Task: estimate the DFT-r2SCAN result for FeCo3 (I4/mmm).
Answer: bare intraband plasma frequency ħω_p 7.18 eV, lowest bare plasma energy over all polarisations 6.91 eV, lowest bulk plasmon energy 12.10 eV, negative of the ratio of the real to the imaginary part of the permittivity at 633 nm 0.31, fraction of incident sunlight absorbed by an opaque specimen 32 % and daylight transmission at 10 nm thickness 20 %

Q: What does r2SCAN+U+rVV10 give for CaAgMoCl6 (P-31c)?
A: The avg. Bader charge (Ag) is 0.68 e, the avg. Bader charge (Ca) is 1.59 e, the avg. Bader charge (Mo) is 1.74 e and the avg. Bader charge (Cl) is -0.67 e.

Q: What does DFT-r2SCAN give for lithium scandium tetrafluoride (I41/a)?
A: The effective electron mass in the c direction is 32 mₑ.

Q: What does DFT-r2SCAN give for CaMgPtGa (C2/m)?
A: The modulus of elasticity in shear is 24.8 GPa, the E is 65.4 GPa, the Poisson coefficient is 0.32, the volumetric mass density is 6.51 g/cc, the hydrostatic bulk modulus is 56.2 GPa and the A^U is 2.0.

Q: What does r2SCAN+rVV10 give for C8H7I2NS2 (Pna21)?
A: The occupation n_3p per S atom is 3.9, the occupied S 3p band center relative to the valence band maximum is -3.64 eV, the occupation n_5p per I atom is 5.1 and the occupied I 5p band center relative to the valence band maximum is -1.77 eV.

Q: What does DFT-r2SCAN give for FeCo5Ni12 (Cmmm)?
A: The occupation n_3d per Fe atom is 6.6, the occupied Fe 3d band center relative to the Fermi level is -3.42 eV, the occupation n_3d per Co atom is 7.7, the occupied Co 3d band center relative to the Fermi level is -2.96 eV, the occupation n_3d per Ni atom is 8.8 and the occupied Ni 3d band center relative to the Fermi level is -2.34 eV.

Task: estimate the DFT-r2SCAN result for Ti2Zn3Al3 (Pmmm).
Answer: modulus of elasticity in shear 86.4 GPa, E 208 GPa, Poisson coefficient 0.20, volumetric mass density 5.19 g/cc, hydrostatic bulk modulus 116 GPa and A^U 0.06

Q: What does DFT-r2SCAN give for CaYNi2P2 (P-3m1)?
A: The E_form is -1.20 eV per atom.

Q: What does DFT-r2SCAN give for Sc2AlB2 (Cmmm)?
A: The avg. Bader charge (Sc) is 1.48 e, the avg. Bader charge (Al) is -0.29 e and the avg. Bader charge (B) is -1.34 e.

Task: estimate the DFT-r2SCAN result for La6In5Sn (Immm).
Answer: real part of the relative permittivity at 633 nm -6.3 and Im(ε) at 633 nm 20

Q: What does DFT-r2SCAN give for CoNi2B (Cmcm)?
A: The elastic tensor component C44 is 91.8 GPa, the elastic tensor component C55 is 155 GPa and the elastic tensor component C66 is 128 GPa.

Q: What does DFT-r2SCAN give for SrCu (Pnma)?
A: The E_form is -0.04 eV per atom.